When zinc blende BePo is calculated with Boltzmann equation in r2SCAN, the relative coherence contribution to the lattice thermal conductivity at 300 K (BTE, r2SCAN) is 0.26 %, the lattice thermal conductivity anisotropy ratio κ_max/κ_min at 300 K (BTE, r2SCAN) is 1.00, the minimum over directions of the lattice thermal conductivity κl at 300 K from r2SCAN Boltzmann transport is 48.73 W/(m·K), the average phonon broadening relative to mode frequency at 300 K from the BTE with the r2SCAN functional is 0.62 %, the lattice thermal conductivity (κxx + κyy + κzz)/3 at 300 K (r2SCAN, BTE) is 48.73 W/(m·K) and the average lattice thermal conductivity at 300 K for a grain size of 20 nm (r2SCAN) is 5.63 W/(m·K).
We ran r2SCAN+U on Sr2CuSb2O8 in C2/m, No. 12 and found that its r2SCAN+U BTE phonon MFP at 50% thermal conductivity accumulation at 300 K is 44.6 nm and its four-phonon contribution to the total scattering rate of heat-carrying phonons at 300 K (BTE, r2SCAN+U) is 3.0 %.